Within Stillinger-Weber (force field), the Cd3Zn2Se2Te3 (11-20) surface (R3m) (film 8.7 angstroms in thickness) is found to have a surface energy per unit area of 0.69 J/m2. the NiV2Se4 (0 1 0) surface (C2/m) (film 8.3 angstroms in thickness) was studied in DFT (PBEsol), where its surface energy per unit area equals 0.77 J/m2. Within r2SCAN+SOC, the BaHfSe3 (0 0 1) surface (Cmcm) (film 7.8 angstroms in thickness) (remark: doubtful: it includes the strain energy of another functional's geometry) is found to have a surface energy per unit area of 0.45 J/m2. The (10-10) surface of AcTlSe2 (R-3m) (13.0 Å film) was studied in hybrid DFT (HSE06), where its surface energy per unit area equals 0.55 J/m2. Within DFT (LDA), the Cd3HgS3Se (0 1 0) surface (Cm) (film 10.4 angstroms in thickness) (remark: doubtful: it includes the strain energy of another functional's geometry) is found to have a surface energy per unit area of 0.46 J/m2. Within PET-OMat-S (machine-learned potential), the Zr2Ti2CN3 (11-20) surface (R3m) (film 4.7 angstroms in thickness) is found to have a surface energy per unit area of 2.77 J/m2. Within DFT (r2SCAN), the (010) surface of Ga2Al2NP3 (Cm) (3.7 Å film) is found to have a surface energy per unit area of 0.66 J/m2. the scheelite-type BaMoO4 (0 0 1) surface (film 6.3 angstroms in thickness) was studied in HISS (remark: doubtful: it includes the strain energy of another functional's geometry), where its surface energy per unit area equals 0.37 J/m2. The (110) surface of Al2SbBi (I-42d) (17.7 Å film) was studied in DFT (r2SCAN), where its surface energy per unit area equals 0.57 J/m2. the Ba2Fe2OSe2F2 (1 0 0) surface (I4/mmm) (film 6.2 angstroms in thickness) was studied in DFT (PBEsol), where its surface energy per unit area equals 0.71 J/m2. Within r2SCAN+SOC, the (110) surface of Mg3IrAu2 (P4/mmm) (8.8 Å film) (remark: doubtful: it includes the strain energy of another functional's geometry) is found to have a surface energy per unit area of 1.30 J/m2. The (110) surface of BaCa3Se4 (P4/mmm) (6.1 Å film) was studied in DFT (r2SCAN), where its surface energy per unit area equals 0.35 J/m2. the LaIr2GeP (1 0 0) surface (P4/nmm) (film 8.3 angstroms in thickness) was studied in PET-OMat-S (machine-learned potential), where its surface energy per unit area equals 0.95 J/m2. Within DFT (LDA), the (11-20) surface of Mg2Zn3SSe4 (R3m) (8.0 Å film) (remark: doubtful: it includes the strain energy of another functional's geometry) is found to have a surface energy per unit area of 0.58 J/m2. Within hybrid DFT (HSE06), the Ag7Al3 (0 0 1) surface (P-1) (film 14.0 angstroms in thickness) (remark: doubtful: it includes the strain energy of another functional's geometry) is found to have a surface energy per unit area of 1.15 J/m2. Within optPBE-vdW, the (010) surface of Pb5CdSe6 (C2/m) (6.4 Å film) (remark: doubtful: it includes the strain energy of another functional's geometry) is found to have a surface energy per unit area of 0.59 J/m2. Within PET-MAD-S 1.6 (machine-learned potential), the (001) surface of SrMgGe3 (Cmcm) (8.1 Å film) is found to have a surface energy per unit area of 0.73 J/m2. the Au7In6Sb2 (0001) surface (P-3m1) (film 18.7 angstroms in thickness) was studied in DFT (r2SCAN), where its surface energy per unit area equals 0.38 J/m2. the Zr3IrRh2Zn3 (10-10) surface (P-62m) (film 18.8 angstroms in thickness) was studied in hybrid DFT (HSE06) (remark: doubtful: it includes the strain energy of another functional's geometry), where its surface energy per unit area equals 1.83 J/m2. Within DFT (r2SCAN), the (11-20) surface of Eu2PI (R-3m) (8.5 Å film) is found to have a surface energy per unit area of 0.75 J/m2. the Cs2SnZn2Te4 (0 1 0) surface (C2/m) (film 6.7 angstroms in thickness) was studied in PET-MAD-S 1.6 (machine-learned potential), where its surface energy per unit area equals 0.31 J/m2. Within rMS-RPBEl, the ZnAl3 (1 1 0) surface (P4/mmm) (film 6.0 angstroms in thickness) (remark: doubtful: it includes the strain energy of another functional's geometry) is found to have a surface energy per unit area of 1.00 J/m2. the KAt (0 0 1) surface (Fm-3m) (film 14.4 angstroms in thickness) was studied in DFT (PBEsol), where its surface energy per unit area equals 0.09 J/m2. Within DFT (r2SCAN), the (101) surface of CaLaCo4P4 (P4/mmm) (14.2 Å film) is found to have a surface energy per unit area of 1.35 J/m2. Within optB88-vdW, the Al4NP3 (11-20) surface (R3m) (film 3.7 angstroms in thickness) (remark: doubtful: it includes the strain energy of another functional's geometry) is found to have a surface energy per unit area of 0.65 J/m2. the GdZnAsO (1 0 0) surface (P4/nmm) (film 7.9 angstroms in thickness) was studied in LDA+U (remark: doubtful: it includes the strain energy of another functional's geometry), where its surface energy per unit area equals 1.11 J/m2. Within DFT (PBEsol), the (100) surface of Cd3Zn2S2Te3 (Imm2) (6.4 Å film) is found to have a surface energy per unit area of 0.35 J/m2. the LaNiGeN (1 0 0) surface (P4/nmm) (film 3.8 angstroms in thickness) was studied in MACE-MPA-0 (machine-learned potential), where its surface energy per unit area equals 0.95 J/m2. the Ca2Ir2In (1 0 0) surface (P4/mbm) (film 13.7 angstroms in thickness) was studied in PET-OMAD-S (machine-learned potential), where its surface energy per unit area equals 1.09 J/m2. Within hybrid DFT (HSE06), the AlB2-type YB2 (10-11) surface (film 11.4 angstroms in thickness) (remark: doubtful: it includes the strain energy of another functional's geometry) is found to have a surface energy per unit area of 1.89 J/m2. Within N12, the SrCu2Se2 (11-20) surface (P-3m1) (film 10.3 angstroms in thickness) (remark: doubtful: it includes the strain energy of another functional's geometry) is found to have a surface energy per unit area of 0.31 J/m2. Within hybrid DFT (HSE06), the LuAgTe2 (1 0 0) surface (P-421m) (film 13.7 angstroms in thickness) is found to have a surface energy per unit area of 0.40 J/m2.